Computed values

- SiTeSe (I212121): r²SCAN+rVV10 formation energy from the elements -0.28 eV/atom
- Ni2Fe10O15(SeO3)2 (P321): r²SCAN+U+rVV10 formation energy from the elements -1.51 eV/atom
- CuTm2O4 (I4/mmm, No. 139): the RPA on the spins' coupling (on r²SCAN+U's orbitals) E_AFM − E_FM (RPA) -252 meV per magnetic atom, single-anion-mediated magnetic coupling from the RPA -63.1 meV
- Co2B (dicobalt boride) (P6222, No. 180): r²SCAN formation energy from the elements -0.18 eV/atom
- Tl2Sb4S (R-3m, No. 166): r²SCAN+rVV10 volume per atom 30.5 Å³/atom
- Cu2PtTi (P21/m, No. 11): r²SCAN crystallographic density D_x 11.29 g/cm3, formation energy with respect to competing phases -7 meV atom⁻¹, atomisation energy per atom 5.06 eV/atom, DOS at the Fermi level 0.33 per eV per atom
- Ru2SrO6 (P-31m, No. 162): r²SCAN volume per atom 13.8 Å³/atom
- Co6TiSc (Fm-3m, No. 225), double counting: fixed, bands: r2scan, kelvin: 600: r²SCAN+DMFT at 600 K with a fixed double counting magnetic-ion character at the poorer band edge in DMFT, set to 0 if gapless or if a wide band determines the gap 0.00 %
- Mn3SnC (Pm-3m): r²SCAN incompressibility 94 GPa
- Ca2NI (R-3m, No. 166): r²SCAN+rVV10 crystallographic density D_x 4.09 g/cm3, formation energy with respect to competing phases -84 meV atom⁻¹, atomisation energy per atom 4.09 eV/atom
- RuNi3Sb3 (P21/c, No. 14): r²SCAN+rVV10 total magnetic moment per atom 0.00 μ_B/atom
- BaLaMnF7 (P21/c): r²SCAN+U computed band gap 4.81 eV
- Co4Mn2SiAs(110) surface (I41/amd, No. 141): r²SCAN work function 4.51 eV
- TaAl2O5 (Pnnm, No. 58): r²SCAN crystallographic density D_x 5.37 g/cm3, formation energy with respect to competing phases 106 meV atom⁻¹, atomisation energy per atom 6.73 eV/atom
- Y3HfPt4PbBi3 (P-43m), temperature: 300, doping: 20: scattering in proportion to the density of states in r²SCAN with spin-orbit coupling n-type Seebeck coefficient S (n = 10²⁰ cm⁻³, T = 300 K, scattering rate ∝ DOS) -41 μV/K, p-type Seebeck coefficient S (10²⁰ cm⁻³, 300 K, DOS-proportional scattering) 43 μV/K
- SnIn2ZnSb4 (P-421m, No. 113): r²SCAN+rVV10 (remark: without spin-orbit coupling) computed band gap 0.16 eV